Computed values

| crystal | case | theory | remark | wave number (harmonic) [cm-1] | harmonic wavenumber with deuterium substituted for hydrogen [cm-1] |
|---|---|---|---|---|---|
| bare α-quartz SiO2(0001), closed by siloxane bridges | band of the symmetric Hf-N stretch of N bonded to two C and Hf (mixed with the rock of CH3 bonded to C; one mode per cell) at the reacting site after the step Hf(NEtMe)4 → Hf(NEtMe)3* + NEtMe*, 1.4 nm² cell | r2SCAN+rVV10 | such values missed their lab check in r2SCAN+rVV10; the product may have lower forms | 572 | 497 |